Relaxed structures from a DFT study of interstitial C near the interface of SiO2 on Si3N4

They can include metastable forms and reference structures, such as a clean host or a free molecule. Learned potentials proposed many of the starting structures, and made any amorphous part.

A periodic cell (CH11N81O75Si97, charge +4), relaxed in r2SCAN:
265
Lattice="11.3 0 0 0 11.3 0 0.0291 0.0511 25.4063" pbc="T T T"
O 8.361 9.063 0.067
O 6.024 9.945 0.126
O 8.71 6.148 0.249
Si 6.87 8.563 0.256
Si 3.133 9.622 0.34
O 10.57 10.624 0.283
N 1.71 6.418 0.372
N 10.613 7.9 0.39
Si 9.617 2.238 0.697
C 10.902 4.542 0.684
O 5.065 5.747 0.736
N 1.592 9.203 0.875
Si 6.249 4.653 1.007
Si 1.258 2.069 1.094
N 3.922 7.976 1.068
N 3.721 11.039 1.106
O 11.072 3.052 1.203
N 8.272 3.062 1.282
Si 3.602 3.901 1.259
Si 9.797 6.718 1.292
Si 5.453 10.836 1.293
N 6.29 0.92 1.613
N 5.169 3.401 1.631
O 2.609 2.668 1.722
N 9.3 0.871 1.802
N 10.771 5.246 1.754
Si 2.535 6.721 1.82
N 6.583 7.899 1.845
Si 10.667 11.14 1.839
Si 7.775 1.525 2.068
N 0.706 0.928 2.191
N 2.976 5.114 2.305
N 7.134 5.212 2.428
Si 5.037 8.343 2.484
Si 1.262 9.224 2.578
Si 5.528 2.08 2.695
Si 8.036 3.823 2.828
N 5.157 9.988 2.823
N 9.113 7.114 2.871
H 10.21 9.103 2.903
N 10.952 9.793 2.853
Si 3.726 10.983 2.907
Si 7.369 6.856 2.96
N 1.614 7.593 3.031
N 7.086 2.462 3.408
Si 10.972 4.595 3.432
N 2.332 10.212 3.512
N 4.305 1.226 3.61
N 0.941 3.489 3.655
Si 2.464 4.313 3.748
H 3.862 6.62 3.656
Si 0.744 1.739 3.83
N 9.499 3.804 3.755
N 4.429 7.447 3.812
H 9.739 1.831 4.035
N 10.504 1.317 4.441
N 11.203 6.045 4.425
Si 9.685 6.753 4.495
N 6.875 7.292 4.62
N 2.462 5.677 4.713
Si 1.416 6.932 4.653
N 1.97 1.172 4.907
N 3.471 3.537 4.921
Si 3.55 1.875 5.086
Si 1.893 10.74 5.107
H 7.434 2.433 5.226
N 8.549 5.549 5.174
Si 5.304 7.164 5.257
Si 9.075 3.97 5.461
N 0.333 10.415 5.668
Si 10.3 0.324 5.765
N 9.328 7.79 5.833
Si 3.324 4.962 5.949
N 8.082 2.7 5.978
Si 7.863 6.833 5.977
N 4.887 5.641 6.064
N 1.865 7.701 6.178
N 3.101 10.154 6.211
N 8.94 10.696 6.27
H 10.989 4.908 6.355
H 5.577 10.664 6.416
N 10.265 4.256 6.632
N 5.093 8.26 6.598
N 4.203 1.547 6.665
Si 3.36 8.539 6.782
Si 9.332 9.1 6.889
Si 4.307 11.142 6.963
N 10.763 0.884 7.287
N 2.272 5.164 7.345
N 7.038 6.544 7.425
Si 0.376 10.656 7.373
Si 5.819 5.254 7.48
Si 7.48 2.489 7.572
N 6.081 3.536 7.665
Si 1.822 6.798 7.717
N 7.737 9.156 7.742
Si 8.004 10.898 7.752
N 6.824 0.865 7.93
Si 6.377 8.131 7.91
N 10.774 9.316 7.957
N 1.648 0.217 8.144
Si 4.682 2.55 8.096
N 0.579 3.181 8.301
Si 10.248 3.825 8.275
N 3.17 7.699 8.312
Si 0.543 1.499 8.412
N 8.937 2.739 8.515
Si 1.979 4.09 8.644
N 4.231 10.847 8.685
N 3.267 3.088 8.876
N 4.91 5.549 8.872
N 0.583 6.964 8.916
N 8.897 11.194 9.197
Si 5.673 0.369 9.253
Si 0.253 8.616 9.304
Si 2.619 10.984 9.438
Si 4.306 7.026 9.463
N 5.633 8.15 9.484
Si 9.407 1.502 9.62
N 10.207 4.909 9.584
H 5.255 4.992 9.648
N 5.105 1.861 9.708
N 1.719 9.544 9.859
N 11.101 1.283 9.963
H 9.366 4.873 10.146
N 1.712 4.856 10.161
Si 0.249 5.77 10.209
N 6.49 10.643 10.292
Si 3.583 2.314 10.435
N 2.42 1.009 10.664
Si 8.061 11.191 10.707
N 10.929 8.7 10.898
Si 5.881 9.146 10.871
N 8.438 1.594 11.001
N 3.854 6.513 11.041
H 8.795 7.096 11.049
Si 0.66 0.884 11.399
Si 2.93 5.032 11.372
Si 1.205 9.217 11.481
N 3.682 3.496 11.709
N 11.173 6.291 11.832
Si 9.965 7.574 11.795
O 7.059 8.75 11.942
N 4.469 9.196 11.909
N 8.718 10.767 12.249
Si 3.775 7.657 12.335
N 0.987 10.694 12.267
N 2.046 8.018 12.404
Si 9.095 1.188 12.521
N 10.798 1.616 12.59
O 2.226 5.422 12.789
O 5.614 4.771 12.923
Si 1.154 6.625 12.959
Si 7.445 9.947 13.023
N 6.1 11.08 13.03
Si 4.55 3.56 13.269
N 9.623 8.19 13.349
Si 4.616 10.272 13.315
O 3.268 11.145 13.546
O 5.428 2.257 13.567
H 10.255 8.942 13.612
O 8.056 1.645 13.695
N 4.674 7.079 13.758
Si 1.703 10.765 13.832
Si 6.036 5.972 13.926
O 7.471 6.78 13.891
Si 6.517 1.166 13.971
Si 0.128 1.921 14.143
O 1.249 3.07 14.14
O 0.825 6.898 14.522
O 0.879 0.565 14.627
O 3.627 3.768 14.616
Si 8.425 7.949 14.559
O 1.518 9.422 14.664
N 7.552 9.446 14.668
N 4.87 9.548 14.89
O 10.27 2.254 15.188
O 6.214 5.173 15.327
Si 4.519 7.915 15.274
Si 2.266 3.297 15.408
O 6.381 0.545 15.476
Si 1.517 8.033 15.482
Si 6.292 10.213 15.674
O 3.045 7.643 15.837
O 9.128 7.802 15.991
O 2.43 1.875 16.22
O 5.652 7.411 16.331
O 1.524 4.374 16.409
Si 6.351 5.975 16.73
Si 10.231 2.037 16.793
O 10.522 5.821 16.805
O 0.791 8.265 16.887
O 8.732 1.597 17.129
O 0.071 0.994 17.238
O 7.846 6.11 17.334
Si 9.323 6.801 17.255
O 6.132 9.967 17.263
Si 1.676 0.924 17.364
Si 0.224 4.685 17.376
O 1.948 10.599 17.468
O 10.579 3.399 17.554
O 5.475 5.151 17.759
Si 1.178 9.297 18.098
O 4.672 2.821 18.387
Si 7.97 1.81 18.532
O 7.274 3.272 18.616
Si 5.812 10.802 18.631
O 4.356 0.189 18.745
O 6.837 0.714 18.693
O 2.24 1.611 18.72
O 9.688 7.51 18.679
O 11.047 9.749 18.72
Si 5.798 3.929 18.753
O 0.651 5.131 18.855
Si 3.806 1.669 19.125
O 2.042 8.441 19.199
Si 9.973 8.86 19.551
O 9.066 1.496 19.676
O 8.539 9.546 19.822
O 6.004 9.874 19.95
O 3.762 6.549 20.144
O 5.718 4.648 20.198
Si 2.447 7.468 20.442
Si 0.717 4.983 20.455
O 3.895 2.111 20.68
O 1.783 3.798 20.741
O 1.263 6.449 20.927
Si 7.337 9.88 20.866
Si 4.758 5.626 21.045
O 10.645 8.785 21.05
Si 8.965 1.014 21.213
O 10.605 4.564 21.204
O 7.67 0.053 21.497
Si 3.098 3.243 21.499
O 10.256 0.115 21.618
O 2.842 8.416 21.723
O 8.911 2.437 22.003
O 3.93 4.563 21.962
O 5.627 6.616 21.975
O 7.166 8.791 22.069
Si 10.833 9.999 22.124
Si 9.993 3.59 22.368
O 1.106 10.26 22.483
O 2.623 2.469 22.831
Si 6.704 7.437 22.814
O 11.22 2.711 22.951
Si 2.147 9.125 22.969
O 7.982 6.49 23.132
O 10.042 9.495 23.465
Si 1.339 2.999 23.602
O 9.316 4.398 23.619
O 1.398 4.675 23.651
O 1.192 8.069 23.779
O 3.644 6.53 24.037
O 3.232 9.622 24.125
Si 8.26 5.399 24.289
N 6.104 7.706 24.443
Si 2.464 5.497 24.531
H 9.786 1.914 24.709
O 1.365 2.039 24.933
O 6.948 4.641 24.918
Si 9.914 9.351 25.042
O 3.278 4.224 25.139
Si 4.732 7.018 25.137
Si 0.961 7.92 25.358

A periodic cell (CH11N81O75Si97, charge +4), relaxed in r2SCAN:
265
Lattice="11.3 0 0 0 11.3 0 0.0291 0.0511 25.4063" pbc="T T T"
O 8.641 6.183 0.119
O 6.059 10.073 0.059
Si 6.813 8.639 0.165
N 10.541 8.094 0.261
Si 3.2 9.685 0.315
O 10.559 10.735 0.262
N 1.308 6.367 0.473
Si 9.655 2.281 0.675
O 5.03 5.828 0.733
N 4.079 8.245 0.894
N 1.647 9.236 0.906
O 11.093 2.999 1.005
Si 6.187 4.705 0.991
Si 1.165 2.048 1.068
C 0.035 5.816 1.086
Si 9.738 6.842 1.058
N 3.735 11.118 1.109
N 8.308 3.108 1.269
Si 3.572 3.815 1.282
Si 5.473 10.896 1.274
N 6.315 0.968 1.625
N 5.159 3.41 1.612
O 2.549 2.623 1.693
N 9.308 0.903 1.837
N 6.621 7.963 1.777
Si 10.659 11.165 1.858
Si 7.803 1.582 2.058
N 0.728 0.892 2.225
N 0.362 5.293 2.194
Si 1.932 6.241 2.166
N 3.038 5.002 2.398
N 7.12 5.248 2.377
Si 5.032 8.397 2.386
Si 1.298 9.226 2.605
Si 5.556 2.112 2.703
N 9.172 7.045 2.749
Si 8.063 3.877 2.789
N 10.971 9.783 2.822
N 5.191 10.031 2.804
Si 7.38 6.892 2.874
H 10.241 9.085 2.905
Si 3.752 11.008 2.894
N 1.523 7.579 3.149
N 7.104 2.532 3.399
H 3.955 6.606 3.42
N 2.388 10.178 3.532
N 4.324 1.258 3.62
Si 11.069 4.51 3.634
N 9.542 3.813 3.728
N 4.43 7.453 3.707
N 0.999 3.372 3.804
Si 0.786 1.643 3.854
Si 2.509 4.196 3.857
H 9.77 1.739 3.988
Si 9.675 6.718 4.424
N 10.528 1.274 4.459
N 6.875 7.331 4.549
N 11.186 5.999 4.601
N 2.423 5.623 4.742
Si 1.385 6.903 4.788
N 2.018 1.107 4.948
N 3.524 3.502 5.032
Si 3.589 1.83 5.129
N 8.493 5.539 5.071
Si 1.938 10.685 5.131
H 7.447 2.412 5.195
Si 5.295 7.175 5.165
Si 9.044 3.981 5.446
N 0.363 10.364 5.672
Si 10.319 0.276 5.765
N 9.315 7.778 5.761
Si 7.848 6.83 5.901
N 8.089 2.678 5.954
Si 3.342 4.967 5.988
N 4.903 5.654 6.027
N 1.886 7.673 6.254
N 3.124 10.104 6.252
N 8.956 10.662 6.267
H 10.779 5.098 6.431
H 5.603 10.601 6.452
N 5.105 8.22 6.576
N 4.24 1.488 6.698
N 10.171 4.322 6.664
Si 3.39 8.5 6.824
Si 9.34 9.057 6.858
Si 4.335 11.09 6.994
N 10.781 0.836 7.286
N 2.313 5.154 7.389
Si 5.846 5.236 7.438
N 7.069 6.517 7.375
Si 0.395 10.611 7.379
Si 7.495 2.457 7.55
N 6.092 3.51 7.64
N 7.757 9.119 7.728
Si 1.856 6.771 7.787
Si 8.027 10.86 7.753
N 6.847 0.831 7.933
Si 6.406 8.088 7.89
N 10.78 9.266 7.948
Si 4.702 2.523 8.103
N 1.661 0.183 8.152
N 0.585 3.155 8.267
Si 10.247 3.798 8.271
Si 0.558 1.474 8.404
N 3.21 7.676 8.358
N 8.951 2.693 8.5
Si 1.983 4.049 8.652
N 4.251 10.809 8.716
N 4.956 5.521 8.849
N 3.28 3.055 8.882
N 0.596 6.929 8.951
N 8.922 11.152 9.199
Si 5.697 0.344 9.263
Si 0.245 8.582 9.313
Si 2.631 10.954 9.448
Si 4.358 6.983 9.475
N 5.681 8.108 9.478
Si 9.422 1.467 9.613
H 5.296 4.937 9.607
N 10.22 4.856 9.606
N 5.127 1.838 9.714
N 1.716 9.516 9.86
N 11.116 1.262 9.958
N 1.719 4.811 10.175
H 9.379 4.822 10.166
Si 0.256 5.724 10.231
N 6.516 10.612 10.291
Si 3.599 2.283 10.441
N 2.434 0.98 10.671
Si 8.086 11.157 10.708
N 10.927 8.671 10.908
Si 5.907 9.114 10.864
N 8.455 1.562 10.992
N 3.885 6.472 11.044
H 8.802 7.055 11.064
Si 0.67 0.862 11.394
Si 2.945 4.999 11.375
Si 1.205 9.19 11.484
N 3.691 3.463 11.717
N 11.181 6.26 11.848
Si 9.97 7.54 11.809
O 7.077 8.726 11.947
N 4.487 9.166 11.894
Si 3.789 7.629 12.327
N 0.987 10.67 12.265
N 8.735 10.745 12.257
N 2.06 7.991 12.396
Si 9.107 1.169 12.518
N 10.81 1.6 12.585
O 2.245 5.4 12.791
O 5.613 4.744 12.94
Si 1.171 6.599 12.96
Si 7.455 9.929 13.024
N 6.11 11.062 13.019
Si 4.547 3.535 13.281
Si 4.627 10.253 13.296
N 9.624 8.159 13.362
O 3.277 11.126 13.521
O 5.425 2.232 13.577
H 10.257 8.909 13.626
O 8.06 1.634 13.682
N 4.675 7.06 13.76
Si 1.715 10.752 13.822
Si 6.031 5.949 13.939
O 7.468 6.753 13.903
Si 6.525 1.148 13.963
Si 0.135 1.911 14.139
O 1.234 3.081 14.159
O 0.842 6.881 14.522
O 0.904 0.563 14.617
O 3.623 3.745 14.628
Si 8.416 7.928 14.564
O 1.531 9.41 14.657
N 7.549 9.429 14.67
N 4.869 9.54 14.876
O 10.262 2.228 15.175
O 6.195 5.159 15.347
Si 4.523 7.909 15.267
Si 2.255 3.3 15.423
O 6.39 0.53 15.469
Si 1.528 8.021 15.477
Si 6.285 10.202 15.671
O 3.054 7.637 15.845
O 9.108 7.791 16.003
O 2.399 1.879 16.241
O 5.667 7.422 16.32
O 1.53 4.388 16.428
Si 6.336 5.979 16.739
Si 10.207 2.034 16.781
O 10.506 5.808 16.794
O 0.787 8.253 16.874
O 8.691 1.643 17.103
O 0.03 0.974 17.233
O 7.831 6.092 17.346
Si 9.308 6.782 17.257
O 6.093 9.975 17.262
Si 1.636 0.921 17.37
Si 0.214 4.686 17.378
O 10.588 3.387 17.541
O 1.923 10.599 17.464
O 5.425 5.201 17.775
Si 1.141 9.3 18.08
O 4.598 2.85 18.367
Si 7.913 1.856 18.497
O 7.199 3.307 18.585
Si 5.778 10.825 18.624
O 6.801 0.74 18.664
O 2.187 1.605 18.736
Si 5.723 3.955 18.746
O 9.682 7.487 18.68
O 10.997 9.754 18.664
O 4.323 0.215 18.751
O 0.597 5.144 18.869
Si 3.756 1.69 19.125
O 1.974 8.457 19.212
Si 9.944 8.863 19.515
O 9.005 1.576 19.648
O 8.502 9.537 19.765
O 5.978 9.905 19.946
O 3.671 6.538 20.106
O 5.627 4.643 20.207
Si 2.384 7.479 20.446
Si 0.665 4.994 20.468
O 3.857 2.154 20.675
O 1.734 3.811 20.745
Si 7.328 9.873 20.838
Si 4.672 5.646 21.03
O 1.202 6.461 20.954
O 10.625 8.825 21.011
Si 8.947 1.045 21.167
O 10.575 4.556 21.245
O 10.292 0.187 21.468
Si 3.05 3.271 21.503
O 7.694 11.337 21.475
O 2.824 8.415 21.722
O 5.498 6.673 21.947
O 8.873 2.44 22.008
O 3.845 4.612 21.988
O 7.169 8.757 22.016
Si 10.84 10.083 22.029
Si 9.975 3.563 22.398
O 1.111 10.3 22.401
O 2.602 2.499 22.838
Si 6.643 7.426 22.767
Si 2.159 9.2 22.943
O 11.187 2.644 22.961
O 7.863 6.375 23.013
O 10.023 9.685 23.38
Si 1.296 2.885 23.647
O 9.332 4.383 23.671
O 1.25 4.592 23.799
O 1.231 8.138 23.802
O 3.196 9.764 24.085
Si 8.171 5.355 24.222
O 3.414 6.617 24.21
N 6.05 7.735 24.372
Si 2.355 5.452 24.567
H 9.599 1.858 24.709
O 1.432 1.873 24.914
O 6.876 4.623 24.897
Si 9.847 9.54 24.948
O 3.23 4.263 25.191
Si 4.669 7.118 25.165
O 8.335 9.17 25.304
Si 0.91 8.119 25.357

A periodic cell (CH11N81O75Si97, charge +1, net moment 1 μB), relaxed in r2SCAN:
265
Lattice="11.3 0 0 0 11.3 0 0.0291 0.0511 25.4063" pbc="T T T"
O 8.437 8.889 0.011
O 6.293 10.156 0.153
O 10.513 10.682 0.243
O 9.032 5.911 0.284
N 1.767 6.467 0.348
Si 6.886 8.646 0.251
Si 3.23 9.71 0.301
O 10.439 3.58 0.403
N 10.729 7.898 0.437
Si 9.28 2.41 0.481
O 5.072 5.856 0.769
N 4.181 8.323 0.832
N 1.673 9.274 0.852
Si 6.266 4.732 1.037
C 0.183 3.992 1.146
N 3.775 11.129 1.092
Si 1.252 2.411 1.191
N 7.998 3.156 1.295
Si 3.601 3.904 1.324
Si 9.98 6.641 1.343
Si 5.495 10.893 1.312
N 6.248 1.005 1.698
N 9.25 1.053 1.685
O 2.761 2.564 1.736
N 5.174 3.515 1.726
Si 10.643 0.021 1.761
N 6.638 7.984 1.836
N 11.251 5.265 1.919
Si 1.623 6.172 1.976
Si 7.724 1.616 2.13
N 0.595 1.18 2.16
N 2.781 4.997 2.357
N 7.139 5.32 2.438
Si 5.024 8.401 2.385
Si 1.253 9.242 2.533
Si 5.494 2.151 2.772
N 10.973 9.947 2.758
N 5.178 10.034 2.826
Si 7.978 3.911 2.879
N 9.197 7.09 2.86
H 10.211 9.288 2.888
Si 3.738 11.015 2.89
Si 7.403 6.947 2.951
N 1.379 7.553 3.05
N 7.054 2.536 3.502
H 3.741 6.746 3.46
N 2.333 10.208 3.483
Si 10.986 4.573 3.572
N 4.292 1.249 3.664
N 9.49 3.806 3.738
N 4.401 7.471 3.701
N 0.918 3.444 3.821
Si 0.689 1.72 3.866
Si 2.433 4.251 3.866
H 9.701 1.849 4.099
N 10.446 1.268 4.449
Si 9.662 6.722 4.515
N 11.169 5.994 4.59
N 6.85 7.391 4.584
N 2.435 5.682 4.737
Si 1.357 6.927 4.732
N 1.94 1.139 4.913
N 3.464 3.526 5.007
Si 3.513 1.855 5.13
N 8.447 5.543 5.08
Si 1.877 10.709 5.098
H 7.432 2.434 5.234
Si 5.262 7.21 5.171
Si 9.024 4.011 5.491
N 0.314 10.383 5.662
Si 10.273 0.288 5.785
N 9.293 7.758 5.84
Si 7.803 6.831 5.924
N 8.082 2.693 5.989
Si 3.323 4.994 5.982
N 4.888 5.66 6.02
N 1.839 7.699 6.216
N 3.08 10.128 6.209
N 8.915 10.658 6.272
H 5.558 10.672 6.392
H 10.788 5.085 6.457
N 5.074 8.269 6.56
N 4.169 1.52 6.694
N 10.145 4.342 6.694
Si 3.359 8.515 6.8
Si 9.305 9.066 6.901
Si 4.289 11.114 6.96
N 10.743 0.837 7.305
N 2.278 5.161 7.374
Si 5.807 5.25 7.44
N 7.023 6.532 7.395
Si 0.36 10.62 7.377
Si 7.475 2.466 7.578
N 6.07 3.523 7.654
N 7.71 9.134 7.748
Si 1.822 6.785 7.755
Si 7.987 10.876 7.761
N 6.802 0.847 7.92
Si 6.341 8.116 7.868
N 10.764 9.267 7.951
N 1.638 0.187 8.139
Si 4.676 2.534 8.098
N 0.587 3.143 8.262
Si 10.253 3.78 8.277
N 3.169 7.676 8.321
Si 0.537 1.476 8.412
N 8.937 2.692 8.524
Si 1.958 4.049 8.64
N 4.222 10.815 8.684
N 4.908 5.53 8.846
N 3.269 3.077 8.886
N 0.576 6.933 8.948
Si 5.666 0.345 9.24
N 8.888 11.147 9.196
Si 0.236 8.592 9.315
Si 4.3 7.001 9.449
Si 2.6 10.945 9.436
N 5.624 8.127 9.469
Si 9.412 1.443 9.613
N 10.22 4.84 9.617
H 5.264 4.964 9.61
N 5.099 1.836 9.708
N 1.695 9.528 9.871
N 11.098 1.252 9.973
N 1.709 4.815 10.172
H 9.382 4.797 10.178
Si 0.247 5.725 10.226
N 6.476 10.623 10.295
Si 3.573 2.28 10.426
N 2.421 0.974 10.665
Si 8.059 11.155 10.69
N 10.902 8.673 10.901
Si 5.869 9.121 10.855
N 8.441 1.557 11
N 3.862 6.481 11.036
H 8.796 7.035 11.058
Si 0.657 0.844 11.384
Si 2.93 5.006 11.362
Si 1.178 9.197 11.477
N 3.686 3.466 11.71
Si 9.971 7.53 11.787
N 11.167 6.24 11.855
O 7.043 8.721 11.937
N 4.463 9.169 11.909
N 8.713 10.728 12.24
Si 3.768 7.628 12.325
N 0.959 10.663 12.285
N 2.038 7.995 12.405
Si 9.092 1.143 12.51
N 10.791 1.579 12.599
O 2.234 5.398 12.789
O 5.635 4.738 12.921
Si 1.154 6.598 12.951
Si 7.44 9.919 13.013
N 6.095 11.052 13.033
Si 4.562 3.532 13.248
N 9.622 8.155 13.34
Si 4.609 10.244 13.316
H 10.197 8.969 13.541
O 3.267 11.139 13.525
O 5.443 2.236 13.575
O 8.068 1.602 13.706
N 4.663 7.041 13.754
Si 1.709 10.741 13.815
Si 6.023 5.954 13.92
O 7.472 6.743 13.913
Si 6.522 1.129 13.966
Si 0.142 1.886 14.129
O 1.271 3.033 14.125
O 0.839 6.87 14.528
Si 8.422 7.937 14.542
O 0.899 0.542 14.642
O 3.646 3.74 14.613
O 1.549 9.41 14.684
N 7.568 9.433 14.662
N 4.84 9.535 14.893
O 10.316 2.265 15.202
Si 4.522 7.905 15.249
O 6.193 5.146 15.33
Si 2.281 3.274 15.386
O 6.381 0.52 15.479
Si 1.542 8.007 15.47
Si 6.274 10.178 15.635
O 3.059 7.601 15.846
O 9.132 7.775 15.982
O 2.444 1.867 16.235
O 5.649 7.393 16.328
O 1.533 4.355 16.389
Si 6.343 5.96 16.718
Si 10.266 2.028 16.795
O 10.52 5.786 16.819
O 0.822 8.237 16.889
O 8.754 1.605 17.104
Si 9.318 6.779 17.239
O 6.125 9.944 17.241
O 0.087 0.967 17.252
O 7.843 6.084 17.329
Si 1.695 0.905 17.366
Si 0.252 4.67 17.372
O 1.976 10.582 17.48
O 10.626 3.373 17.588
O 5.489 5.135 17.775
Si 1.225 9.261 18.095
O 4.679 2.813 18.442
Si 7.984 1.787 18.502
O 6.844 0.699 18.65
O 7.289 3.249 18.614
Si 5.818 10.784 18.597
O 2.25 1.592 18.732
O 9.685 7.491 18.666
O 11.099 9.705 18.736
O 4.37 0.183 18.766
Si 5.818 3.918 18.769
O 0.719 5.131 18.838
Si 3.808 1.653 19.163
O 2.116 8.415 19.188
Si 9.986 8.838 19.537
O 9.09 1.444 19.63
O 8.563 9.566 19.768
O 6.023 9.857 19.916
O 5.767 4.625 20.219
O 3.846 6.55 20.217
Si 0.774 4.992 20.442
Si 2.522 7.476 20.462
O 3.879 2.076 20.727
O 1.841 3.816 20.751
Si 7.361 9.872 20.825
O 1.323 6.457 20.916
O 10.613 8.742 21.048
Si 4.84 5.605 21.105
Si 8.985 0.989 21.175
O 10.646 4.571 21.154
O 7.667 0.056 21.45
O 10.243 0.068 21.608
Si 3.117 3.233 21.556
O 2.902 8.457 21.712
O 8.954 2.43 21.923
O 3.995 4.532 21.997
O 5.779 6.545 22.013
O 7.22 8.78 22.013
Si 10.842 9.958 22.121
Si 10.019 3.592 22.315
O 1.119 10.259 22.382
O 2.611 2.491 22.891
O 11.246 2.749 22.929
Si 6.792 7.464 22.858
Si 2.201 9.199 22.949
O 8.131 6.62 23.229
O 9.278 4.406 23.507
O 10.126 9.446 23.485
Si 1.327 3.04 23.672
O 1.432 4.713 23.697
O 1.288 8.123 23.775
O 3.693 6.563 24.029
O 3.235 9.805 24.06
Si 8.346 5.437 24.31
N 6.135 7.799 24.411
H 9.13 1.935 24.542
Si 2.543 5.526 24.56
O 6.964 4.815 24.916
O 1.268 2.149 25.026
Si 9.971 9.323 25.076
O 3.329 4.253 25.188
Si 4.75 7.135 25.154
Si 1.079 7.999 25.361
